Within DFT-r2SCAN, Nb4GeC2N (P-6m2) is found to have a volume of 12.8 Å³ per atom.